Computed values

## Hf₆RuBi₂ (space group P6̄2m), element: Ru, at: L
a learned potential, harmonic, on a structure that the potential relaxed and DFT didn't results
lowest zone-center optical phonon frequency (MLIP, imaginary shown as negative): 66 cm^-1
MLIP highest zone-center phonon frequency without the non-analytical correction: 181 cm^-1
minimum phonon frequency over cell-doubling q-points with a machine-learned interatomic potential (negative values denote imaginary frequencies): 37 cm^-1
largest imaginary phonon frequency from a machine-learning potential (given as negative, 0 if none): 0 cm^-1
upper limit of the phonon spectrum predicted by an ML potential: 202 cm^-1
average phonon frequency from a machine-learning interatomic potential: 110 cm^-1